DFT results

formula, symmetry, case, functional, remark, result
MgCdZn2S4, Pc, -, r2SCANh, -, computed minimum direct band gap 3.35 eV; computed SOC-corrected band gap 3.33 eV; calculated density 3.79 g/cm³; E_compound − E_competing phases 14 meV atom⁻¹
YBeBi, "Cmcm, no. 63", -, r2SCAN+rVV10, -, cell volume per atom 24.4 Å³ per atom
Nb3N2, R-3c, temperature: 300, "Boltzmann equation in PET-MAD, on a structure that the potential relaxed and DFT didn't", "without scattering by electrons; metallic, and in good metals electrons carry most of the heat; the lattice part leaves out scattering by electrons, so may be too high", "direction-averaged lattice thermal conductivity at room temperature from the phonon BTE with a machine-learning interatomic potential 42.07 W/mK; highest principal lattice thermal conductivity at room temperature from the Peierls–Boltzmann equation with a machine-learned force field 45.18 W/mK; MLIP-BTE phonon thermal conductivity at room temperature, minimised over all directions 40.51 W/mK; max/min LTC anisotropy at room temperature (MLIP-BTE) 1.12; MLIP-BTE average κ_lat at room temperature with no isotope scattering 42.09 W/mK; κ_lat (a axis, 300 K, MLIP-BTE) 40.51 W/mK"
(001) ScAl7N8 surface, "Cm, no. 8", -, r2SCAN+rVV10, -, specific surface energy 2.23 J/m2
K2AuSb, "Cmcm, no. 63", -, r2SCAN's bands fitted to HSE06's (with spin-orbit coupling), -, E_g of the adopted band structure in HSE06 with spin-orbit interaction 1.39 eV
Mg2MnF6, "P-31m, no. 162", -, r2SCAN+U+rVV10, the magnetic order is undecided, "maximum on-site magnetic moment 4.31 Bohr magnetons; μ_0M 0.00 T; lowest energy among non-FM spin configurations, referenced to FM 0.0 meV per magnetic atom"
Ti2Al3, P4/m, -, r2SCAN meta-GGA, -, calculated density 3.69 g/cm³; E_compound − E_competing phases 1 meV atom⁻¹; crystal binding energy relative to isolated atoms 4.49 eV/atom; Fermi-level density of states 0.59 per eV per atom
(11-2) Pd4AuB surface, "C2/m, no. 12", -, r2SCAN meta-GGA, -, work function Φ 4.76 eV
CoRu, "Pmma, no. 51", -, r2SCAN meta-GGA, -, shear modulus G 131 GPa; Young's modulus E 334 GPa
rock-salt ZnO, Fm-3m, (311) surface, r2SCAN meta-GGA, -, specific surface energy 1.18 J/m2
BaCaMgP2, "Cmc2_1, no. 36", -, r2SCAN+rVV10, -, cell volume per atom 26.2 Å³ per atom
Sr2PrSbO6, "P2_1/c, no. 14", -, HSE06 hybrid DFT, 4f moments left out, magnetic moment 0.00 μB per atom